First-principles data

| Compound | Symmetry | System | Functional | Remark | Result |
|---|---|---|---|---|---|
| Cd2SeS | P-4m2 | 1 + 1 superlattice | DFT-PBEsol | - | lattice thermal conductivity across the c axis at 300 K 9.852 W/(m K); lattice thermal conductivity along the c axis at 300 K 9.501 W/(m K) |
| SnGeO4 | I-4m2 | +2% biaxial strain in the (001) plane | DFT-PBEsol | doubtful: two programs disagree under PBEsol | lattice thermal conductivity across the c axis at 300 K 6.503 W/(m K) |